First-principles data

When HfSiC<sub>2</sub> (space group P6<sub>3</sub>mc, No. 186) (+1.6% biaxial strain in the (0001) plane) is calculated with PBEsol, the strain normal to the (0001) plane is -1.538 %.
We ran MACE-MPA-0 (machine-learned potential) on La3Mg (space group Pm-3m) and found that its shear modulus (Hill average) is 15.22 GPa, its Young's modulus (Hill average) is 37.60 GPa, its elastic constant C11 is 36.33 GPa, its elastic constant C12 is 17.34 GPa, its elastic constant C44 is 20.88 GPa and its Poisson's ratio (Hill average) is 0.235.
When Pb<sub>3</sub>GeSn<sub>2</sub> (space group Imm2, No. 44) (+1.5% biaxial strain in the (010) plane) is calculated with r2SCAN, the lattice constant a is 4.756 Å, the lattice constant b is 13.88 Å, the lattice constant c is 6.735 Å, the density is 6.961 g/cm³, the mean distance to the nearest neighbour is 2.828 Å and the shortest distance from Sn to its first shell of neighbours is 2.937 Å.
When HfVO4 (space group P21/c) is calculated with PBEsol, the volume is 11.0 Å³/atom.
We ran PBE on Al<sub>2</sub>CO (space group P-6m2, No. 187) (remark: without LO-TO splitting) and found that its top optical phonon is 737 cm-1.
We ran PBE on Pd<sub>2</sub>EuPAs (space group P4mm, No. 99) and found that its volume is 18.7 Å³/atom.
We ran MACE-MPA-0 (machine-learned potential) on a two-dimensional (2D) nanosheet of Ge<sub>2</sub>P<sub>2</sub>Te (+1.2% biaxial strain in its plane) and found that its energy relative to the unstrained cell is 3.763 meV/atom and its mean in-plane stress, positive in tension is 2.126 N/m.
We ran PBEsol on Al<sub>2</sub>GaScO<sub>6</sub> (space group R3, No. 146) and found that its volume is 9.5 Å³/atom.
We ran PBE on GdNaO<sub>2</sub> (space group I4<sub>1</sub>/amd, No. 141) (+1% biaxial strain in the (001) plane) and found that its strain normal to the (001) plane is -1.273 %.
When Pb2STe (space group Pmm2) (-3% biaxial strain in the (100) plane) is calculated with r2SCAN, the longest distance from S to its first shell of neighbours is 3.541 Å and the strain normal to the (100) plane is 2.558 %.
We ran PBEsol on BiNb2Ge2Sb (space group P4mm) (+1.6% biaxial strain in the (100) plane) and found that its volume is 19.7 Å³/atom.
We ran PBEsol on Pb<sub>2</sub>HfBa<sub>3</sub>O<sub>9</sub> (space group Amm2, No. 38) and found that its energy of formation is -2.35 eV/atom.
When TiV<sub>2</sub>C<sub>3</sub> (space group P-3m1, No. 164) is calculated with PET-MAD-S 1.6 (machine-learned potential), the shear modulus (Hill average) is 167.3 GPa, the Young's modulus (Hill average) is 405.0 GPa, the elastic constant C11 is 443.6 GPa, the elastic constant C12 is 109.1 GPa, the elastic constant C13 is 144.2 GPa and the elastic constant C33 is 414.2 GPa.
When Sc<sub>3</sub>LiNa<sub>2</sub>S<sub>6</sub> (space group P2/m, No. 10) is calculated with PBE, the volume is 18.6 Å³/atom.
When TiZrAs<sub>2</sub> (space group P-6m2, No. 187) (P-6m2 order with 27% unlike pairs) is calculated with PBEsol, the density of states within about 0.4 eV of the Fermi level is 0.423 states/eV per atom.
When NbZrN<sub>2</sub> (space group P4/mmm, No. 123) (+3.6% biaxial strain in the (001) plane, other dimensions held) is calculated with AM05, the density of states within about 0.2 eV of the Fermi level is 0.499 states/eV per atom.